Calculated properties

r2SCAN molecular dynamics run on initially clean asymmetric-dimer Si(100)-p(2×2) with HF added to a coverage of 0.8 × 10¹⁴ cm⁻², recoil ejection of H from the surface, PKA: H with 1 H–Si bond to the surface, depth from topmost atom: 0.07 Å, E_PKA = 3.666 eV, direction: outward normal, cell: 1.18 nm², temperature: 0 K, one trajectory finished: largest force drawing H back toward the surface = 2.91 eV/Å, outward z-displacement of H at max. force = 0.53 Å, θ_exit (from the surface normal, as the H comes clear) = 26 degrees, tangential kinetic energy of the hydrogen atom as it breaks free of the surface = 0.04 eV, slab KE as H clears the surface = 0.03 eV, maximum slab-atom displacement d_max as the H clears the surface = 0.07 Å
r2SCAN on HSE06 geometries run on GaInO4Zn (space group P2/m, monoclinic), magnesium–zinc complex (Mg_{Zn}–Zn_{Ga}), Ga and Zn ordered in rows, charge 0, spin 1/2, about C1 symmetry, nucleus: O with 3 Zn at 1.98 to 1.99 Å and 1 Ga at 2.00 Å, 2.63 Å from the atom with the most spin (remark: in a test radical the isotropic part was over 25% off the all-electron value) finished: ¹⁷O A_iso = -10.0 MHz, anisotropic part b of the ¹⁷O hyperfine interaction (A∥ = a_iso + 2b) = -14.8 MHz
RPBE on r2SCAN+rVV10 geometries run on tetragonal (P4mm) PbZr0.5Ti0.5O3(001) sandwiched between SrO-terminated SrRuO3(001) electrodes under short-circuit conditions, 17 cation planes thick, ending in (Zr,Ti)O2, ordered alloy, cubic perovskite SrRuO3 strained to fit the film, abrupt single-domain model (remark: the same calculation in HSE06 missed its lab check; sensitive to spin; a band edge is near the Fermi level in r2SCAN+rVV10, so carriers may spill into the film) finished: electron SBH at the interface on the tail side of the polarization vector = 1.90 eV, conduction-band offset from the electrode Fermi level (P toward the interface) = 0.04 eV, hole SBH at the interface on the tail side of the polarization vector = 0.63 eV, φBp at the interface where P points from the film into the electrode = 2.49 eV
PBEsol ΔSCF on HSE06 geometries run on Al2O3 on Al0.25Ga0.75N(0001), Al atom (bonded to 4 N at 1.89 to 1.93 Å; 1.7 Å into the Al0.25Ga0.75N from the interface at the N face (000-1) of Al0.25Ga0.75N) in a stack (remark: atoms' shifts narrowly missed their lab check; one small model of the interface; the glass has partly ordered; the frozen core made Al's shifts 12% off in test molecules) finished: Al 2p chemical shift from the average binding energy in the bulk-like region of the Al0.25Ga0.75N = 0.12 eV, initial-state Al 2p CLS (vs. Al0.25Ga0.75N interior average) = 0.01 eV, Al 2p final-state shift vs. the mean BE inside the Al0.25Ga0.75N layer = 0.11 eV